Computed values

The carbon-scandium pair (C_{i}–Sc_{Si}) in 4H-carborundum (at the k site of Si, total magnetic moment 0 μ_B for q = +3 and 1 μ_B for q = +2) was studied in HSE06 (remark: the same atoms are lower as another defect; one charge is never the lowest (negative U); an unsure charge correction; such energies were too low in their lab check), where its vertical emission energy if radiative (electron capture at charge +3) equals 2.35 eV and its vertical photoionization energy (hole release from charge +3) equals 0.79 eV. Within HSE06, a platinum-for-zirconium substitution (Pt_{Zr}) in monoclinic zirconium oxide (spin state with total moment 1 μB for defect charge -1 and 0 μB for defect charge -2, metastable form of the defect at charge -2) (remark: one charge is never the lowest (negative U); the host also self-traps holes; such energies were too low in their lab check) is found to have a vertical emission energy if radiative (hole capture at charge -2) of 2.54 eV and a vertical photoionization energy (hole release from charge -1) of 4.94 eV. The vacancy-scandium pair (V_{O}–Sc_{Hf}) in monoclinic hafnium dioxide (P2_1/c, monoclinic) (at the O site with 3 Hf neighbors (average distance 2.08 Å), spin moment 1 μB in the 0 charge state and 0 μB in the -1 charge state, with the -1 charge state in a metastable structure) was studied in HSE06 (remark: the host also self-traps holes; such energies were too low in their lab check), where its vertical emission energy if radiative (hole capture at charge -1) equals 3.59 eV and its vertical photoionization energy (hole release from charge 0) equals 5.53 eV. A tin-for-titanium substitution (Sn_{Ti}) in anatase titanium(IV) oxide (total spin moment of 1 μB in the +1 charge state and 0 μB in the 0 charge state) was studied in HSE06 (remark: such energies were too low in their lab check), where its vertical emission energy if radiative (electron capture at charge +1) equals 1.73 eV. Within HSE06, Pt on Si's site next to interstitial Li in diamond cubic Si (Fd-3m) (net spin 0 μB at charge +1 and 1 μB at charge 0) (remark: the spin is unsure; such energies were too low in their lab check) is found to have a vertical emission energy if radiative (electron capture at charge +1) of 0.54 eV, a vertical photoionization energy (electron release from charge 0) of 0.74 eV, a vertical emission energy if radiative (hole capture at charge 0) of 0.40 eV and a vertical photoionization energy (hole release from charge +1) of 0.60 eV. Within HSE06, a tantalum-for-hafnium substitution (Ta_{Hf}) in HfZrO4 (hafnium zirconate) (Pc, monoclinic) (total spin moment of 1 μB in the 0 charge state and 2 μB in the -1 charge state) (remark: the host also self-traps holes; such energies were too low in their lab check) is found to have a vertical emission energy if radiative (hole capture at charge -1) of 4.25 eV. A copper-for-magnesium substitution (Cu_{Mg}) in MgO (magnesium monoxide) (total spin moment of 2 μB in the +1 charge state and 1 μB in the 0 charge state) was studied in HSE06 (remark: such energies were too low in their lab check), where its vertical emission energy if radiative (electron capture at charge +1) equals 3.91 eV, its vertical photoionization energy (electron release from charge 0) equals 6.27 eV, its vertical emission energy if radiative (hole capture at charge 0) equals 0.27 eV and its vertical photoionization energy (hole release from charge +1) equals 2.63 eV. The copper-carbon pair (Cu_{i}–C_{O}) in α-quartz silicon(IV) oxide (P3_221, trigonal) (spin state with total moment 1 μB for defect charge 0 and 0 μB for defect charge -1, metastable form of the defect at charge -1) was studied in DD-r²SCAN (remark: such values missed their lab check), where its vertical emission energy if radiative (electron capture at charge 0) equals 2.07 eV, its vertical photoionization energy (electron release from charge -1) equals 4.20 eV, its vertical emission energy if radiative (hole capture at charge -1) equals 6.38 eV and its vertical photoionization energy (hole release from charge 0) equals 8.51 eV. A silver-for-titanium substitution (Ag_{Ti}) in tetragonal strontium titanium oxide (I4/mcm, tetragonal) (total spin moment of 0 μB in the +1 charge state and 1 μB in the 0 charge state) was studied in HSE06 (remark: the same atoms are lower as another defect; one charge is never the lowest (negative U); depends on the cell's size; may include a distortion of the host itself; such energies were too low in their lab check), where its vertical emission energy if radiative (electron capture at charge +1) equals 1.26 eV and its vertical photoionization energy (hole release from charge +1) equals 2.09 eV. Within HSE06, Ca on Ga's site next to a vacancy of O in β-Ga2O3 (C2/m) (on the O site with 3 Ga neighbours at a mean 1.91 Å and the Ga site with 6 O neighbours at a mean 2.00 Å, net spin 0 μB at charge +1 and 1 μB at charge 0) (remark: one charge is never the lowest (negative U); the host also self-traps holes; such energies were too low in their lab check) is found to have a vertical emission energy if radiative (hole capture at charge 0) of 1.45 eV. A platinum-for-aluminum substitution (Pt_{Al}) in AlN (aluminium nitride) (total spin moment of 1 μB in the +2 charge state and 2 μB in the +1 charge state) was studied in HSE06 (remark: such energies were too low in their lab check), where its vertical emission energy if radiative (electron capture at charge +2) equals 4.25 eV, its vertical photoionization energy (electron release from charge +1) equals 5.54 eV, its vertical emission energy if radiative (hole capture at charge +1) equals 0.06 eV and its vertical photoionization energy (hole release from charge +2) equals 1.35 eV. A vacancy of N in BN (F-43m) (net spin 0 μB at charge +3 and 1 μB at charge +2) was studied in r2SCAN (remark: one charge would lose its carrier to a band; such energies were too low in their lab check), where its vertical emission energy if radiative (electron capture at charge +3) equals 4.29 eV and its vertical photoionization energy (hole release from charge +3) equals 0.71 eV. Within HISS, the beryllium-lithium pair (Be_{i}–Li_{Ga}) in GaN (gallium mononitride) (total spin moment of 1 μB in the +1 charge state and 0 μB in the 0 charge state) (remark: it has rearranged away from the named sites; the same atoms are lower as another defect; such values missed their lab check) is found to have a vertical emission energy if radiative (electron capture at charge +1) of 2.62 eV and a vertical photoionization energy (hole release from charge +1) of 1.44 eV. The hydrogen-carbon pair (H_{i}–C_{O}) in α-aluminium oxide (spin state with total moment 0 μB for defect charge +3 and 1 μB for defect charge +2, metastable form of the defect at charge +2) was studied in HISS (remark: it has rearranged away from the named sites; one charge is never the lowest (negative U); such values missed their lab check), where its vertical emission energy if radiative (electron capture at charge +3) equals 1.61 eV, its vertical photoionization energy (electron release from charge +2) equals 9.38 eV, its vertical emission energy if radiative (hole capture at charge +2) equals 0.07 eV and its vertical photoionization energy (hole release from charge +3) equals 7.83 eV.